Task: estimate the r2SCAN + spin-orbit coupling result for Ba1 Cl1 O3 V1 in Pnma, orthorhombic.
Answer: valence-band spin splitting Δv 0.00 meV, VB spin-splitting coefficient α 0.00 eV Å, spin-splitting energy ΔE (CB) 0.00 meV and spin-splitting parameter α of the conduction band 0.00 eV Å

Task: estimate the r2SCAN + spin-orbit coupling result for Ba4P2O in I4/mmm.
Answer: valence-band spin splitting Δv 0.00 meV, VB spin-splitting coefficient α 0.00 eV Å, spin-splitting energy ΔE (CB) 0.00 meV and spin-splitting parameter α of the conduction band 0.00 eV Å

Task: estimate the r2SCAN + spin-orbit coupling result for Ag1 Ga1 O4 Pd1 in Imma, orthorhombic.
Answer: valence-band spin splitting Δv 0.00 meV, VB spin-splitting coefficient α 0.00 eV Å, spin-splitting energy ΔE (CB) 0.00 meV and spin-splitting parameter α of the conduction band 0.00 eV Å

Q: What does r2SCAN + spin-orbit coupling give for Ag2 Ba1 F6 Mg1 in P2_1/c, monoclinic?
A: The valence-band spin splitting Δv is 0.00 meV, the VB spin-splitting coefficient α is 0.00 eV Å, the spin-splitting energy ΔE (CB) is 0.00 meV and the spin-splitting parameter α of the conduction band is 0.00 eV Å.

Q: What does r2SCAN + spin-orbit coupling give for C10H9BrN2O3 in P-1?
A: The valence-band spin splitting Δv is 0.00 meV, the VB spin-splitting coefficient α is 0.00 eV Å, the spin-splitting energy ΔE (CB) is 0.00 meV and the spin-splitting parameter α of the conduction band is 0.00 eV Å.

Task: estimate the r2SCAN + spin-orbit coupling result for As1 O3 Tl1 in R-3, rhombohedral.
Answer: valence-band spin splitting Δv 0.00 meV, VB spin-splitting coefficient α 0.00 eV Å, spin-splitting energy ΔE (CB) 0.00 meV and spin-splitting parameter α of the conduction band 0.00 eV Å

Task: estimate the r2SCAN + spin-orbit coupling result for cadmium monouranate in R-3m, rhombohedral.
Answer: valence-band spin splitting Δv 0.00 meV, VB spin-splitting coefficient α 0.00 eV Å, spin-splitting energy ΔE (CB) 0.00 meV and spin-splitting parameter α of the conduction band 0.00 eV Å

Q: What does r2SCAN + spin-orbit coupling give for ditantalum pentoxide in C2, monoclinic?
A: The valence-band spin splitting Δv is 0.00 meV, the spin-splitting energy ΔE (CB) is 7 meV and the spin-splitting parameter α of the conduction band is 0.19 eV Å.

Q: What does r2SCAN + spin-orbit coupling give for (H3O)NO3·2H2O in P212121?
A: The valence-band spin splitting Δv is 0.00 meV and the spin-splitting energy ΔE (CB) is 0.00 meV.

Q: What does r2SCAN + spin-orbit coupling give for Ba2 F1 N1 in R-3m, rhombohedral?
A: The valence-band spin splitting Δv is 0.00 meV, the VB spin-splitting coefficient α is 0.00 eV Å, the spin-splitting energy ΔE (CB) is 0.00 meV and the spin-splitting parameter α of the conduction band is 0.00 eV Å.

Q: What does r2SCAN + spin-orbit coupling give for Cl12 K4 Rh1 Sb1 in P4/mmm, tetragonal?
A: The valence-band spin splitting Δv is 0.00 meV, the VB spin-splitting coefficient α is 0.00 eV Å, the spin-splitting energy ΔE (CB) is 0.00 meV and the spin-splitting parameter α of the conduction band is 0.00 eV Å.

Q: What does r2SCAN + spin-orbit coupling give for C30H35N3O4 in P1?
A: The valence-band spin splitting Δv is 0.00 meV and the spin-splitting energy ΔE (CB) is 0.00 meV.

Q: What does r2SCAN + spin-orbit coupling give for C12H20N2O5 in P-1, triclinic?
A: The valence-band spin splitting Δv is 0.00 meV, the VB spin-splitting coefficient α is 0.00 eV Å, the spin-splitting energy ΔE (CB) is 0.00 meV and the spin-splitting parameter α of the conduction band is 0.00 eV Å.

Q: What does r2SCAN + spin-orbit coupling give for Br2 Cl1 Cu1 K2 in Cmcm, orthorhombic?
A: The valence-band spin splitting Δv is 0.00 meV, the VB spin-splitting coefficient α is 0.00 eV Å, the spin-splitting energy ΔE (CB) is 0.00 meV and the spin-splitting parameter α of the conduction band is 0.00 eV Å.

Task: estimate the r2SCAN + spin-orbit coupling result for KBaI2Br in Cmcm.
Answer: valence-band spin splitting Δv 0.00 meV, VB spin-splitting coefficient α 0.00 eV Å, spin-splitting energy ΔE (CB) 0.00 meV and spin-splitting parameter α of the conduction band 0.00 eV Å

Task: estimate the r2SCAN + spin-orbit coupling result for Ca1 Ga1 Nb1 O5 in C2/c, monoclinic.
Answer: valence-band spin splitting Δv 0.00 meV, VB spin-splitting coefficient α 0.00 eV Å, spin-splitting energy ΔE (CB) 0.00 meV and spin-splitting parameter α of the conduction band 0.00 eV Å

Task: estimate the r2SCAN + spin-orbit coupling result for Cl6 In2 La1 Na1 in R3, rhombohedral.
Answer: valence-band spin splitting Δv 4 meV, spin-splitting energy ΔE (CB) 32 meV and spin-splitting parameter α of the conduction band 0.22 eV Å

Q: What does r2SCAN + spin-orbit coupling give for Ca1 F6 Sn2 in C2/c, monoclinic?
A: The valence-band spin splitting Δv is 0.00 meV, the VB spin-splitting coefficient α is 0.00 eV Å, the spin-splitting energy ΔE (CB) is 0.00 meV and the spin-splitting parameter α of the conduction band is 0.00 eV Å.

Q: What does r2SCAN + spin-orbit coupling give for Ca1 O10 Si4 Sn1 in P4/ncc, tetragonal?
A: The valence-band spin splitting Δv is 0.00 meV, the VB spin-splitting coefficient α is 0.00 eV Å, the spin-splitting energy ΔE (CB) is 0.00 meV and the spin-splitting parameter α of the conduction band is 0.00 eV Å.

Task: estimate the r2SCAN + spin-orbit coupling result for Ag2 F1 O3 V1 in P2_1/c, monoclinic.
Answer: valence-band spin splitting Δv 0.00 meV, VB spin-splitting coefficient α 0.00 eV Å, spin-splitting energy ΔE (CB) 0.00 meV and spin-splitting parameter α of the conduction band 0.00 eV Å

Task: estimate the r2SCAN + spin-orbit coupling result for Be1 Cd1 P4 Si2 in I-4, tetragonal.
Answer: valence-band spin splitting Δv 0.00 meV and spin-splitting energy ΔE (CB) 7 meV

Q: What does r2SCAN + spin-orbit coupling give for K2IrCl5·H2O in Pnma, orthorhombic?
A: The valence-band spin splitting Δv is 0.00 meV, the VB spin-splitting coefficient α is 0.00 eV Å, the spin-splitting energy ΔE (CB) is 0.00 meV and the spin-splitting parameter α of the conduction band is 0.00 eV Å.

Q: What does r2SCAN + spin-orbit coupling give for Au3 Cl1 La4 O4 in Amm2, orthorhombic?
A: The valence-band spin splitting Δv is 40 meV and the spin-splitting energy ΔE (CB) is 60 meV.

Task: estimate the r2SCAN + spin-orbit coupling result for K3GaBi2 in Ibam.
Answer: valence-band spin splitting Δv 0.00 meV, VB spin-splitting coefficient α 0.00 eV Å, spin-splitting energy ΔE (CB) 0.00 meV and spin-splitting parameter α of the conduction band 0.00 eV Å